With DFT-PBEsol, we obtain for Ga3AlAs3N [No. 6] an average volume per atom of 19 Å³ per atom.
Calculations on WMo2Si6 [No. 21] with r2SCAN+D3(BJ)-ATM yield a calculated electronic gap between occupied and empty levels of 0.031 eV.
Calculations on Ga substituting for Ge (site 2 of 2) in GeSi7 [Pm] (1 in 4) with DFT-PBEsol yield a substitutional energy of 0.6 eV.
Calculations on Cu substituting for Ni in H2NiO2 [P-3m1] (1 in 9) with rev-vdW-DF2 yield a length of lattice vector a of 3.150 Å, a unit-cell parameter c of 4.442 Å, an average nearest-neighbor distance at the 6-coordinate dopant site of 2.113 Å and a ΔV/V (per-atom volumes) of 0.385 %.
With r2SCAN+rVV10, we obtain for HfTi4N5 [No. 71] an electronic density of states near the Fermi level (within about 0.2 eV) of 0.384 states/eV per atom.
Calculations on ceria (CeO2) [Fm-3m] with DFT-PBEsol yield a static dielectric constant ε_0 of 28. Experimentally, it has a static permittivity of 21.2 (293 K, at 0.5 to 1.5 MHz).
Calculations on HfSiO [No. 129] with DFT-PBEsol yield an electronic density of states near the Fermi level (within about 0.4 eV) of 0.191 states/eV per atom.
Calculations on dolomite CaMgC2O6 [R-3] with PBE+D4 (remark: doubtful: it includes the strain energy of another functional's geometry) yield a formation energy from the elements of -2.3 eV per atom. In the lab, it shows a formation enthalpy of -2326.3 kJ/mol (dolomite, 298 K).
With MACE-MPA-0 (machine-learned potential), we obtain for ZnHg3Te4 [P-43m] a largest normal-mode wavenumber at the simulation cell's Brillouin-zone center of 143.1 cm^-1 and an enthalpy of mixing ΔH_mix from the F-43m end members HgTe and ZnTe of 8.599 meV atom⁻¹.
With DFT-PBEsol, we obtain for ZrOSe [No. 129] an average volume per atom of 15 Å³ per atom.
With DFT-PBE, we obtain for a (010)-oriented Ca2PbO4 surface [No. 55] (5.0 Å film) a surface energy per unit area of 1.0 J m-2.
Calculations on Si3Ge9N16 [No. 1] with RPBE (remark: doubtful: it includes the strain energy of another functional's geometry) yield a formation energy from the elements of -0.1 eV per atom.